First-principles data

rhombohedral HgMgSeTe (R3m, No. 160) by PET-MAD-S 1.6 (machine-learned potential) => cell volume per atom 31.1 Å3/atom